DFT results

| Formula | System | Theory | Remark | Mean ICOHP of the intact back bonds to Ni, Si before the modification (surface Si bonded to 1 I of the added atoms) [eV] | Mean ICOHP of the intact back bonds to Ni, Si after the modification (surface Si bonded to 1 I of the added atoms) [eV] |
|---|---|---|---|---|---|
| initially bare NiSi(010), in the setting Pnma, whose b is the shortest axis, after adsorbing 10.6 I per nm² | 1.13 nm² cell | r2SCAN+rVV10 | a rebuilt layer, which a real surface needn't reach; from a provisional projection; the starting surface has a lower form | -2.24 | -2.27 |